DFT-r2SCAN predicts that silver titanium sulfide (AgTi₄₈S₂₄) (space group Pm) (without spin polarization) has a V/N of 14.8 Å³/atom.
r²SCAN+rVV10 gives a (10-10)-oriented surface of intermetallic Lu₃Pt₄ (space group R-3) an E_surf of 1.69 J/m^2.
DFT-r2SCAN predicts that the (11-23) surface of PrMg2Ni9 (space group R-3m) has an E_surf of 1.90 J/m^2.
the study of adsorption in HSE06+D4 (starting from r²SCAN's structures) gives the (100) surface of rock-salt ZrN (space group Fm-3m) a HSE06+D4 adsorption energy of oxygen of -0.93 eV.
DFT-r2SCAN predicts that lanthanum tantalum nitride (La₄TaN₅) (space group I4) has a shear modulus μ of 69 GPa and a Young's modulus E of 174 GPa.
DFT-PBEsol gives VW3 (space group Fm-3m) a crystallographic density D_x of 16.69 g cm⁻³, an E_hull (compound itself excluded from the hull) of -1 meV/atom and a N(E_F) of 0.43 per eV per atom.
r²SCAN+rVV10 gives thallium magnesium sulfide (Tl₂Mg₂S₅) (space group P-3m1) a bulk modulus B of 41 GPa.
DFT-r2SCAN gives stannite copper zinc silicon selenide a bulk modulus B of 72 GPa.